Simulation summary

According to HSE06-D3(BJ)//r2SCAN+rVV10 with a CCSD(T) cluster correction, the etch step (*O)2SiF2 + CHF3(g) → (*O)SiF3 + *OCHF2 (CHF3 breaking the Si-O back bond) on a-SiO<sub>2</sub> with F at an areal density of 4.1 × 10¹⁴ cm⁻² (Si site with initial bond lengths Si-F 1.56, 1.58 Å and Si-O 1.60, 1.61 Å, breaking the 1.61 Å bond, 1.45 nm² cell) (remark: r2SCAN+rVV10 missed its lab check on barriers; one patch of a glass that a learned potential made; one site of one small amorphous model; the surface is metastable, as it has a lower form) has an energy barrier from the adsorbed reactants to the transition state of 2.82 eV, a transition-state energy minus the sum of the isolated reactant energies of 2.54 eV, a backward activation energy E<sub>a</sub>,b of 2.67 eV and an overall activation barrier ΔE‡ (largest uphill difference between any state and a subsequent one) of 2.82 eV. At the rev-vdW-DF2//r2SCAN+rVV10 level, the reaction O-H* + Mo(C6H6)2 → O-Mo(C6H6)(C6H6·H)* on amorphous WO3 with 4.1 OH per nm² (a model of tungsten's native oxide) (1.46 nm² cell) (remark: r2SCAN+rVV10 missed its lab check on barriers; a lower path may exist; a spin crossing wasn't calculated; an electron probably moves on adsorption; may be too low, as electrons probably enter the slab's coarsely sampled conduction band; one patch of a glass that a learned potential made; the adsorbed molecule is an ion; the path was followed in a higher electronic state) shows an E<sub>a</sub> from the adsorbed state of 1.16 eV. At the HSE06-D3(BJ)//r2SCAN+rVV10 level, the reaction SnH4(g) → SnH3* + H* (dissociative adsorption; SnH3 goes to the Si adatom and H to the Si rest atom) at an adatom and the nearest rest atom (bare Si and bare Si) on clean Si(111)-2x2, adatom model (surface supercell of 1.54 nm²) (remark: r2SCAN+rVV10 missed its lab check on barriers; a barrierless path may exist; a lower path may exist) shows an activation barrier from the adsorbed state of 0.10 eV, a ΔE‡ measured from the infinitely separated reactants of -0.33 eV and an E<sub>a</sub>,overall (largest energy increase from any state to a later one) of 0.10 eV. According to RPBE//r2SCAN+rVV10, the ligand transfer F* + Hhfac → hfac* + HF, which hands hfac to a top Mg atom (originally bonded to 5 F) on MgF<sub>2</sub>(110) facet (cell area 1.58 nm²) (remark: r2SCAN+rVV10 missed its lab check on barriers; a lower path may exist; the products lie above the transition state; the saddle covers only part of the step) has a ΔE‡ relative to the initial state of 0.31 eV and a relative energy of the transition state, with the separated reactants as zero of 0.11 eV. According to rev-vdW-DF2//r2SCAN+rVV10, the reaction N-H* + ZrCp(NMe2)3 → N-Zr(NMe2)3* + CpH (ZrCp(NMe2)3 = (cyclopentadienyl)tris(dimethylamido)zirconium) on amorphous Si<sub>3</sub>N<sub>4</sub>, surface groups: 4.3 NH<sub>2</sub>/nm² + 4.3 NH/nm² (supercell area of 1.16 nm²) (remark: r2SCAN+rVV10 missed its lab check on barriers; its edge-sharing tetrahedra may be unusually reactive; one patch of a glass that a learned potential made; the slab has a lower form) has an E<sub>a</sub> from the adsorbed state of 1.45 eV and a transition-state level, with the zero of energy at the separated reactants of 0.47 eV. According to rev-vdW-DF2//r2SCAN+rVV10, the reaction Al (adatom) + In (top layer) → Al (top layer) + In (adatom) (an adatom's exchange into the top layer) on InP(110) clean surface (surface supercell of 1.47 nm²) (remark: not checked against measurements; its electronic state is in doubt) has a ΔE‡ of 0.75 eV and a reverse activation barrier with an intermediate as starting state of 1.69 eV. At the optB88-vdW//r2SCAN+rVV10 level, the reaction O-H* + Ru(dmpd)2 → O-Ru(dmpd)* + Hdmpd (Ru(dmpd)2 = bis(2,4-dimethylpentadienyl)ruthenium) on non-crystalline Ta<sub>2</sub>O<sub>5</sub> with 4.7 surface OH groups per square nanometer (supercell area of 1.27 nm²) (remark: r2SCAN+rVV10 missed its lab check on barriers; a higher saddle may lie on the way; one patch of a glass that a learned potential made; the slab has a lower form) shows an E<sub>a</sub> from the adsorbed state of 0.48 eV and a transition-state level, with the zero of energy at the separated reactants of -1.03 eV. According to HSE06-D3(BJ)//r2SCAN+rVV10, the reaction SiHCl3(g) → SiCl3* + H* (dissociative adsorption) at two bonded surface atoms (bare Ge and bare Ge) on hydrogen-passivated germanium (110) surface outside the reaction site (surface supercell of 1.36 nm²) (remark: r2SCAN+rVV10 missed its lab check on barriers) has an activation barrier from the adsorbed state of 0.90 eV, a ΔE‡ measured from the infinitely separated reactants of 0.33 eV, a ΔE‡_rev of 2.13 eV and an E<sub>a</sub>,overall (largest energy increase from any state to a later one) of 0.90 eV. At the r2SCAN+rVV10 level, the reaction SiCl2(g) + Cl* → SiCl3* (insertion in a surface bond) at a surface Si atom on Cl-covered Si0.75Ge0.25(001)-2×1, strained to the lattice of Si (−1.0%) (2.36 nm² cell) (remark: not checked against measurements; one random arrangement of the alloy) shows an activation barrier from the adsorbed state of 0.28 eV, a ΔE‡ measured from the infinitely separated reactants of 0.01 eV, a ΔE‡_rev of 1.71 eV and an E<sub>a</sub>,overall (largest energy increase from any state to a later one) of 0.28 eV. At the r2SCAN+rVV10 level, the ligand transfer F* + Al(CH3)3 → CH3* + AlF(CH3)2, which hands CH3 to a top Hf atom (originally bonded to 5 F and 3 O) on F-covered monoclinic HfO<sub>2</sub>(-111), 18.3 F atoms/nm² (cell area 1.31 nm²) (remark: this method missed its lab check on barriers; a higher saddle may lie on the way; the starting site has a lower form; the surface is metastable, as it has a lower form) shows an intrinsic activation energy (relative to the adsorbed reactant) of 0.36 eV, a relative energy of the transition state, with the separated reactants as zero of -0.44 eV, a reverse barrier from the adsorbed products of 0.83 eV and an E<sub>a</sub>,overall (largest rise from any state to a later one, incl. desorption) of 1.50 eV. At the r2SCAN+rVV10 level, the reaction Ru(PhEt)(Et-chd) → Ru(PhEt)* + Et-chd (Ru(PhEt)(Et-chd) = (1-ethyl-1,4-cyclohexadiene)(ethylbenzene)ruthenium) on non-crystalline Al<sub>2</sub>O<sub>3</sub> with 7.2 surface OH groups per square nanometer (supercell area of 1.11 nm²) (remark: this method missed its lab check on barriers; a lower path may exist; from a constrained structure, not a true saddle; one patch of a glass that a learned potential made; the slab has a lower form) shows an E<sub>a</sub> from the adsorbed state of 2.57 eV and a transition-state level, with the zero of energy at the separated reactants of 1.36 eV. At the rev-vdW-DF2//r2SCAN+rVV10 level, the reaction O-H* + SiCl4 → O-SiCl3* + HCl (first ligand exchange) on hydroxylated ZrO<sub>2</sub> (monoclinic) (-111), 4.5 bridging OH/nm^2 (surface supercell of 1.33 nm²) (remark: r2SCAN+rVV10 missed its lab check on barriers; the products lie above the transition state; the saddle covers only part of the step) shows an activation barrier from the adsorbed state of 0.55 eV, a ΔE‡ measured from the infinitely separated reactants of -1.02 eV and an E<sub>a</sub>,overall incl. desorption (largest energy increase from any state to a later one) of 0.58 eV. At the r2SCAN+rVV10 level, the reaction Ge2H6(g) → GeH3* + GeH3* (dissociative adsorption) at the two atoms of one dimer (bare Si and bare Si) on Si(001)-2×1 with H background coverage around the reaction site and one P atom just beneath that site (surface supercell of 2.36 nm²) (remark: this method missed its lab check on barriers; a lower path may exist) shows an activation barrier from the adsorbed state of 0.63 eV, a ΔE‡ measured from the infinitely separated reactants of 0.21 eV, a ΔE‡_rev of 1.91 eV and an E<sub>a</sub>,overall (largest energy increase from any state to a later one) of 0.63 eV. According to r2SCAN on r2SCAN+rVV10 geometries, the reaction Si-H + H2S → Si-SH + H2 of one molecule with one Si-H bond in amorphous hydrogenated silicon carbonitride (a-SiCN:H) containing 39 at.% hydrogen (Si<sub>36</sub>N<sub>22</sub>C<sub>28</sub>H<sub>54</sub> model) (for the bond with the lowest-lying transition state identified) (remark: barely checked against measurements; the glass is a bond-switching model; probably about 0.2 eV too low, to judge by coupled cluster on molecules) has a ΔE‡ relative to the molecule's lowest minimum beside the bond of 1.81 eV. At the r2SCAN+rVV10 level, the reaction Cl* + Ge2H6 → H* + GeH2(GeH3)Cl on Si0.5Ge0.5(100)-(2×1), with one Cl on each dimer atom (1.22 nm² cell) (remark: this method missed its lab check on barriers; a lower path may exist; a lower, reacted state exists; one random arrangement of the alloy) shows an E<sub>a</sub> from the adsorbed state of 1.41 eV. At the rev-vdW-DF2//r2SCAN+rVV10 level, the reaction NH3(g) → NH2* + H* (dissociative adsorption; NH2 goes to the Ga atom and H to the N atom) at two bonded surface atoms (bare Ga and bare N) on clean GaN(10-10), strained by +3.0% in its plane (1.40 nm² cell) (remark: r2SCAN+rVV10 missed its lab check on barriers) shows an activation barrier from the adsorbed state of 0.75 eV, a ΔE‡ measured from the infinitely separated reactants of -0.67 eV and a ΔE‡_rev of 1.06 eV. According to PBE0-D3(BJ) on r2SCAN+rVV10 geometries, the reaction Si-O + H2O → Si-OH + H-O of one molecule with one Si-O bond in amorphous CaMgSi2O6 (at one 1.62 Å bond picked as typical, with the attacked Si bonded to 4 O, and the leaving O to 1 Si and 2 Ca at angles of 94° and 108° to the bond) (remark: barely checked against measurements; a learned potential made the glass; other bonds change too; probably about 0.2 eV too low, to judge by coupled cluster on molecules; the search is unsure in glasses with a metal; the highest of 2 saddles; includes the molecule's move from another atom, where it may react more easily; a higher saddle may lie on the way) has a ΔE‡ relative to the molecule's lowest minimum beside the bond of 1.16 eV. According to r2SCAN on r2SCAN+rVV10 geometries, the reaction P=O + NH3 → P(NH2)-OH of one molecule with one P=O bond in Si<sub>28</sub>B<sub>6</sub>P<sub>4</sub>O<sub>75</sub> glass (a borophosphosilicate with Si, B and P in the atomic proportions 14:3:2) (arithmetic mean across 3 typical bonds) (remark: barely checked against measurements; the glass is a bond-switching model; probably about 0.2 eV too low, to judge by coupled cluster on molecules; at some sites it includes the molecule's move from another atom, where it may react more easily) has a ΔE‡ relative to the molecule's lowest minimum beside the bond of 1.45 eV. According to RPBE//r2SCAN+rVV10, the reaction HexSH → SH* + C6H13* (HexSH = hexanethiol) on clean (111) surface of copper (supercell area of 0.88 nm²) (remark: r2SCAN+rVV10 missed its lab check on barriers; crowded by its periodic images) has an E<sub>a</sub> from the adsorbed state of 1.07 eV and a transition-state level, with the zero of energy at the separated reactants of 1.44 eV. According to RPBE//r2SCAN+rVV10, the reaction Cl* + SiMe3* → SiMe3Cl (ligand's removal by a reducing agent's fragment; following SiMe3Cl → SiMe3* + Cl*; the grafted Si is bonded to three W of the surface) on clean tungsten (110) surface (surface supercell of 1.13 nm²) (remark: not checked against measurements; a higher saddle may lie on the way) has a ΔE‡ of 1.65 eV, a reverse barrier from the adsorbed products of 0.58 eV and an E<sub>a</sub>,overall incl. desorption (largest energy increase from any state to a later one) of 1.65 eV. At the RPBE//r2SCAN+rVV10 level, the reaction H* + H* → H2(g) (recombinative desorption) at two bonded surface atoms (Al-H and N-H) on otherwise unpassivated AlN(11-20) surface (surface supercell of 1.07 nm²) (remark: r2SCAN+rVV10 missed its lab check on barriers) shows a ΔE‡ of 1.47 eV and a reverse barrier from the adsorbed products of 0.87 eV. According to r2SCAN+rVV10, the reaction H2O(g) → OH* + H* (dissociative adsorption; OH goes to the Si atom and H to the C atom) at an atom of a step's edge and a top atom bonded to it (bare C and bare Si) on otherwise H-covered 4H-SiC(0001) with bilayer steps (2.62 nm² cell) (remark: this method missed its lab check on barriers) has an activation barrier from the adsorbed state of 0.29 eV, a ΔE‡ measured from the infinitely separated reactants of -1.02 eV and a ΔE‡_rev of 3.01 eV. According to HSE06-D3(BJ)//r2SCAN+rVV10, the reaction CH3* → CH2* + H* (decomposition of an adsorbed fragment; the group's H moves to a surface C atom that is bonded to its site) at the two atoms of one dimer (C-CH3 and bare C) on otherwise H-covered diamond(001)-2×1 (1.01 nm² cell) (remark: r2SCAN+rVV10 missed its lab check on barriers) has a ΔE‡ of 1.62 eV and a ΔE‡_rev of 1.88 eV. According to RPBE//r2SCAN+rVV10, the etch step *Nb + *Br → NbBr(g) (the Nb is an adatom, and takes Br from the terrace) on Nb(110) with 0.8 Br per nm² on its terrace (1.23 nm² cell) (remark: not checked against measurements; its electronic state is in doubt; the saddle may be that of another motion) has a kinetic barrier of 0.36 eV and a reverse barrier from the adsorbed products of 0.18 eV. At the RPBE//r2SCAN+rVV10 level, the reaction O-H* + SnI4 → O-SnI3* + HI (first ligand exchange) on hydroxylated β-Ga2O3(010), with 5.8 terminal OH and 5.8 bridging OH per nm² (1.37 nm² cell) (remark: r2SCAN+rVV10 missed its lab check on barriers; a higher saddle may lie on the way) shows a ΔE‡ (from an intermediate) of 0.67 eV, a ΔE‡ measured from the infinitely separated reactants of 1.47 eV, a reverse activation barrier with an intermediate as starting state of 0.16 eV and an E<sub>a</sub>,overall incl. desorption (largest energy increase from any state to a later one) of 1.47 eV. At the rev-vdW-DF2 on r2SCAN+rVV10 geometries level, the reaction Si-H + H2O → Si-OH + H2 of one molecule with one Si-H bond in amorphous hydrogenated silicon carbonitride (a-SiCN:H) containing 21 at.% hydrogen (Si<sub>46</sub>N<sub>32</sub>C<sub>26</sub>H<sub>28</sub> model) (local environment of one typical 1.49 Å bond: 1 H, 1 N and 2 C around the attacked Si, 1 Si on the leaving H) (remark: barely checked against measurements; the glass is a bond-switching model; other bonds change too; this glass's gap and easiest reactions may be those of defects; probably about 0.2 eV too low, to judge by coupled cluster on molecules) shows a ΔE‡ relative to the molecule's lowest minimum beside the bond of 1.63 eV. According to r2SCAN+rVV10, the reaction SiMe3(NMe2) → C5H14NSi* + H* (by C-H scission; SiMe3(NMe2) = (dimethylamino)trimethylsilane) on bare Si-Co-Si-terminated CoSi<sub>2</sub>(111) surface (supercell area of 1.10 nm²) (remark: this method missed its lab check on barriers) has an E<sub>a</sub> from the adsorbed state of 0.71 eV and a transition-state level, with the zero of energy at the separated reactants of -0.40 eV. According to ωB97M-V//r2SCAN+rVV10, the ligand transfer F* + BCl3 → Cl* + BFCl2, which hands Cl to a top Ga atom (originally bonded to 5 F) on GaF<sub>3</sub>(01-12) slab at its fivefold-coordinated site (cell area 2.01 nm²) (remark: r2SCAN+rVV10 missed its lab check on barriers; a lower path may exist; the saddle may be that of another motion) has an intrinsic activation energy (relative to the adsorbed reactant) of 0.13 eV, a relative energy of the transition state, with the separated reactants as zero of -1.00 eV and a reverse barrier from the adsorbed products of 0.07 eV. According to RPBE//r2SCAN+rVV10, the reaction Zr(NMe2)4 → Zr(NMe2)3* + NMe2* (Zr(NMe2)4 = tetrakis(dimethylamido)zirconium) on clean (0001) surface of ruthenium (supercell area of 1.01 nm²) (remark: r2SCAN+rVV10 missed its lab check on barriers; crowded by its periodic images) has an E<sub>a</sub> from the adsorbed state of 0.59 eV and a transition-state level, with the zero of energy at the separated reactants of 0.85 eV. At the r2SCAN+rVV10 level, the reaction PH3(g) → PH2* + H* (dissociative adsorption) at the two atoms of one dimer (bare Ge and bare Ge) on clean Ge0.875Sn0.125(001)-2×1, strained to the lattice of Ge (−1.9%) (2.56 nm² cell) (remark: this method missed its lab check on barriers; one random arrangement of the alloy) shows an activation barrier from the adsorbed state of 0.87 eV, a ΔE‡ measured from the infinitely separated reactants of -0.15 eV and a ΔE‡_rev of 1.38 eV. At the r2SCAN+rVV10 level, the reaction PH3(g) + CH3* → PH2* + CH4(g) (exchange with a surface group; the molecule's H atom bonds to the surface group's C atom, and the rest of the molecule stays on the surface) at a surface Ga atom at the trench's edge on otherwise adsorbate-free β2(2×4) GaAs(001) (H bonded to a neighbouring As, A = 2.55 nm² per cell) (remark: not checked against measurements) shows an activation barrier from the adsorbed state of 1.55 eV, a ΔE‡ measured from the infinitely separated reactants of 0.74 eV and a reverse barrier from the adsorbed products of 1.09 eV. At the HSE06-D3(BJ)//r2SCAN+rVV10 level, the reaction SiH2Cl2(g) → SiH2Cl* + Cl* (dissociative adsorption) at the two atoms of one dimer (bare Si and bare Si) on H-terminated Si(001)-(2×1) apart from the reaction site, with one Sn atom in the nearest equivalent top-layer site not bonded to the reaction site (surface supercell of 2.36 nm²) (remark: r2SCAN+rVV10 missed its lab check on barriers) shows an activation barrier from the adsorbed state of 0.01 eV, a ΔE‡ measured from the infinitely separated reactants of -0.54 eV, a ΔE‡_rev of 2.06 eV and an E<sub>a</sub>,overall (largest energy increase from any state to a later one) of 0.01 eV.